Task: estimate the PBEsol result for lanthanum ruthenium boride (La3Ru8B6) (space group Fmmm) (relaxed using the r2SCAN functional, a the shortest axis and c the longest).
Answer: mean Fermi velocity 2.72 ×10⁵ m/s

Task: estimate the r²SCAN result for AlN, layered hexagonal, buckling suppressed by constraint, Lu dopant on 33.3% of cation sites (epitaxially strained to the (0001) plane of the wurtzite phase at +1% biaxial strain, single Al32Lu16N48 SQS) (remark: the same calculation in HSE06 missed its lab check).
Answer: calculated band gap (counting any defect levels) 1.83 eV